Computed values

formula & case & functional & remark & shortest bond length Cu-Cu [Å] & longest bond length Cu-Cu [Å] & bond length Cu-Mo (to the adsorbate) [Å] \\
\hline
pristine Cu(111) & surface Cu atom (bonded to 9 Cu, and to Mo of the adsorbate; 0.1 Å below the adsorbate-free surface's top heavy atom; one of 2 alike) beside the adsorbed product of the step MoCl3* → MoCl2* + Cl* (earlier: MoCl5 dissociates at its bond to Cl, then the fragment gives Cl to the face), coverage 1.14 × 10¹⁴ cm⁻² & r2SCAN+rVV10 & the product may have lower forms & 2.44 & 2.57 & 2.50 \\